Calculated properties

Task: estimate the r2SCAN meta-GGA result for Ta2BaO6 in #162 (+1.6% (0001) biaxial strain).
Answer: minimum optical phonon frequency ω_min at the Γ point (imaginary modes negative) 14.50 cm-1, Tr(κ_L)/3 at room temperature 3.589 W/mK, lattice thermal conductivity perpendicular to the c axis at room temperature 4.442 W/mK, lattice thermal conductivity κ_L along c at room temperature 1.881 W/mK and orientation-averaged phonon thermal conductivity at room temperature for isotopically pure material 3.594 W/mK

Q: What does r2SCAN meta-GGA give for In3GaAsSb3 in R3m (on the lattice of In3GaPSb3)?
A: The minimum optical phonon frequency ω_min at the Γ point (imaginary modes negative) is 28.94 cm-1.

Task: estimate the PET-OMat-S (machine-learned potential) result for SnNi4Gd in #65.
Answer: minimum optical phonon frequency ω_min at the Γ point (imaginary modes negative) 75.19 cm-1

Task: estimate the DFT (PBEsol) result for Co2GeS4 in I-42m.
Answer: minimum optical phonon frequency ω_min at the Γ point (imaginary modes negative) 103.5 cm-1

Task: estimate the DFT (PBEsol) result for RhIr2Fe in #119 (at 2 GPa).
Answer: minimum optical phonon frequency ω_min at the Γ point (imaginary modes negative) 140.4 cm-1

Q: What does r2SCAN meta-GGA give for AuAgRh2Hf8 in #139 (-3% (110) biaxial strain)?
A: The minimum optical phonon frequency ω_min at the Γ point (imaginary modes negative) is 58.60 cm-1.

Q: What does r2SCAN meta-GGA give for InLiTe2 in #164 (-0.75% uniaxial strain parallel to [11-20])?
A: The minimum optical phonon frequency ω_min at the Γ point (imaginary modes negative) is 82.13 cm-1.

Task: estimate the CHGNet 0.3.0 (machine-learned potential) result for ZnPd2Cu in Fm-3m (-0.8% biaxial strain in the (110) plane).
Answer: minimum optical phonon frequency ω_min at the Γ point (imaginary modes negative) 101.7 cm-1

Q: What does rVV10 give for AlInCl6 in #5 (+1% biaxial strain in (001), no Poisson relaxation)?
A: The minimum optical phonon frequency ω_min at the Γ point (imaginary modes negative) is 75.75 cm-1.

Experimentally, unstrained CaSiO3 (phase not stated) has a refractive index of 1.61.
Q: What does DFT (PBEsol) give for cubic CaSiO3 perovskite in Pm-3m (+3% biaxial strain in the (110) plane)?
A: The minimum optical phonon frequency ω_min at the Γ point (imaginary modes negative) is 155.6 cm-1, the relative permittivity ε_r (electronic contribution, averaged over directions) is 3.894 and the directionally averaged long-wavelength refractive index is 1.973.

Task: estimate the r²SCAN+rVV10 result for Zr2SSe3 in #164.
Answer: minimum optical phonon frequency ω_min at the Γ point (imaginary modes negative) 66.75 cm-1

Task: estimate the DFT-LDA result for Cd2Ca3Sb4 in #12.
Answer: minimum optical phonon frequency ω_min at the Γ point (imaginary modes negative) 44.13 cm-1

Q: What does r2SCAN meta-GGA give for Sn3GeSi in #160 (shear strain of +1.8% between the [1-100] and [0001] directions)?
A: The minimum optical phonon frequency ω_min at the Γ point (imaginary modes negative) is 31.01 cm-1.

Task: estimate the r2SCAN meta-GGA result for Sc2AlGaN4 in C2/m.
Answer: minimum optical phonon frequency ω_min at the Γ point (imaginary modes negative) 148.2 cm-1, relative permittivity ε_r (electronic contribution, averaged over directions) 7.547 and directionally averaged long-wavelength refractive index 2.747

Q: What does DFT (PBEsol) give for PbRhNb in #216?
A: The minimum optical phonon frequency ω_min at the Γ point (imaginary modes negative) is 162.4 cm-1 and the birefringence n_∥ − n_⊥ relative to the optic axis is 0.000.

Q: What does r2SCAN meta-GGA give for wurtzite CdSe in P63mc (+0.75% uniaxial strain along [11-20])?
A: The minimum optical phonon frequency ω_min at the Γ point (imaginary modes negative) is 33.96 cm-1.